Simulation summary

compound, space group, system, functional, remark, result, experiment
CsK₃, P4/mmm, -, PBE+D3(BJ), -, mean atomic volume 78.8 Å³/atom, -
FeW₃Co₂Ni₂, Cmm2, -, DFT-LDA, -, mean atomic volume 12.0 Å³/atom, -
Mo, Im-3m, "(110) surface, 8.9 Å film", DFT (r2SCAN), doubtful: it includes the strain energy of another functional's geometry, surface energy 3.04 J/m2, Mo (Im-3m): mean surface energy 1.96 J/m² (at melting point)
Al₂SbAs, P4̄m2, "In substituting for Al, 1 in every 16 substituted", PET-OMAD-S (machine-learned potential), -, substitution energy E_sub 0.31 eV, -
Si₃GeSn₂ (100) surface, Imm2, H-terminated 8.2 Å slab, DFT (PBEsol), -, electron affinity χ 3.64 eV, -
alpha-Bi₂Te₃, -, "sheet, 2 ML", r2SCAN+D3(BJ), -, electron affinity χ 4.38 eV, Bi2Te3 (R-3m): electron affinity 5.2 eV
ferruccite (NaBF4), Cmcm, -, HSE06@PBE, -, theoretical smallest direct gap 10.85 eV, -
Fe2P, P4/nmm, "Mn substituting for Fe (13-fold site), 25% Mn", DFT (PBE), -, unit cell dimension a 3.493 angstrom; c-axis length 5.771 angstrom; mean distance between the dopant and the closest atom 2.312 angstrom; change in average atomic volume 2.777 %, -
tetragonal ZrOS, -, "Sc substituting for Zr, 1 in every 8 substituted", r2SCAN+D3(BJ), -, theoretical width of the largest electronic gap close to E_F 1.336 eV; theoretical energy separation between the highest filled and lowest empty states 0.000 eV, -
MoSeTe, P6₃mc, -, PBE0@PBE, -, theoretical band gap 1.55 eV, -
wurtzite ZnSe (101̄0) surface, -, film thickness 14.0 Å, DFT (PBEsol), -, IP 5.76 eV, ZnSe (F-43m): ionisation energy 6.76 eV
Be4Se3S, P-43m, "neutral Be vacancy, 64-atom cell", DFT-LDA, "doubtful: the moment doesn't fit the electron count, so bands are partly filled on this k-mesh", theoretical width of the largest electronic gap close to E_F 2.183 eV; theoretical energy separation between the highest filled and lowest empty states 0.000 eV, -
AlB₂P₂As (112̄0) surface, P3m1, film thickness 8.7 Å, r2SCAN+D3(BJ), -, theoretical smallest direct gap 1.065 eV, -
LiAg, -, "(10-10) film, ca. 8 Å thick", DFT (PBE), -, workfunction 3.39 eV, -
ScAlCl₆, R3̄, -, PET-OMat-S (machine-learned potential), -, G_VRH 24.38 GPa; E_VRH 55.92 GPa; elastic modulus C11 50.43 GPa; elastic modulus C12 0.18 GPa; elastic modulus C13 19.53 GPa; elastic modulus C33 73.10 GPa, -
In₂AlAsSb₂, P3m1, "Sn substituting for Al, 1 in every 4 substituted", DFT (PBE), -, substitution energy E_sub 0.43 eV, -
TiMoN (110) surface, I4₁md, film thickness 4.4 Å, DFT-LDA, -, workfunction 3.95 eV, -
CuSn4, -, "(110) film, about 8 Å thick, with Au for the outermost Sn", DFT (r2SCAN), doubtful, density of states within about 0.2 eV of the Fermi energy 0.390 states/eV per atom, -
BN, P6̄m2, "sheet, 1-layer slab", DFT (r2SCAN), -, electron affinity χ 0.80 eV, "BN (cubic, F-43m): electron affinity -0.3 eV"
Hf₅CN₄, I4/m, -, DFT-LDA, -, density of states within about 0.4 eV of the Fermi energy 0.266 states/eV per atom, -
Sb2Te3, R-3m, -, PBE+D3(BJ), -, unit cell dimension a 4.272 angstrom; c-axis length 29.87 angstrom; crystal density 6.610 g/cm^3; average nearest-neighbor distance 3.034 angstrom; mean layer spacing 9.956 angstrom, "a = 4.26 Å, density 6.44 g/cm³ (tetradymite)"
Co₂GaAl₂, P3m1, -, SevenNet-0 (machine-learned potential), -, E_f -0.49 eV atom⁻¹, -
InTe, P6̄m2, "sheet, 1-layer slab", optB86b-vdW, doubtful: it includes the strain energy of another functional's geometry, E_f -0.21 eV atom⁻¹, -
1T-TiSe2, P-3m1, "S substituting for Se, 1 in 18", r2SCAN+D3(BJ), -, unit cell dimension a 3.526 angstrom; c-axis length 6.039 angstrom; average bond length at the dopant site (3 nearest neighbors) 2.412 angstrom; change in average atomic volume -0.594 %, -